Calculations on a (11-20)-oriented film of TaSiC2 (~10 Å thick, indexed on the ordered crystal's axes, outermost Ta replaced by Nb) with DFT-PBEsol yield a mean distance to the nearest neighbour of 1.906 Å, a height between the outermost atoms of 8.131 Å and a distance from a replaced site to the nearest atom of the rest of the film of 1.991 Å.

Calculations on In3GaSbP3 in R3m, No. 160 with MACE-MPA-0 (machine-learned potential) yield a shear modulus (Hill average) of 26.01 GPa, a Young's modulus (Hill average) of 68.14 GPa, a highest zone-centre vibration of the computed cell of 306.2 cm⁻¹, an energy of mixing from In4SbP3 and Ga4SbP3 in the P-43m structure of 7.278 meV/atom, a Poisson's ratio (Hill average) of 0.310 and a Vickers hardness (empirical estimate) of 3.927 GPa.